BaFMgP (P4/nmm), (101) facet, t_film = 7.8 Å / r²SCAN / surface energy: 0.77 J/m²
luzonite (AsCu₃S₄), indium replacing copper (In_Cu) (site 1 of 2), site fraction 1/12 / r2SCAN+D4 / density of states within about 0.4 eV of the Fermi level: 0.265 states/eV per atom